[HSE] SiO₂-covered 4H-SiC(112̄0), O atom (bonded to 2 Si at 1.62 to 1.65 Å with an angle of 118°; 4.5 Å from the defect's centre; 0.5 Å into the amorphous SiO2 from the interface) at an O vacancy (charge 0; 1.7 Å into the amorphous SiO2 from the interface) in a stack (remark: one small model of the interface): IAO partial charge on O in the ground state = -0.90 e
[HSE] amorphous HfO2 on amorphous InGaZnO4, O atom (bonded to 1 H at 0.97 Å, 1 Zn at 2.01 Å and 1 In at 2.10 Å; bonded to the added H; 6.7 Å into the amorphous InGaZnO4 from the interface) at interstitial H (charge +1; 6.8 Å into the amorphous InGaZnO4 from the interface) in a stack (remark: one small model of the interface): IAO partial charge on O in the ground state = -0.89 e